Calculated properties

LDA (VWN)+SOC run on rhombohedral Hg2BiBr (R-3m), at 6 GPa finished: density of states within about 0.2 eV of the Fermi energy = 0.473 states/eV per atom, average Fermi velocity = 5.769 10⁵ m/s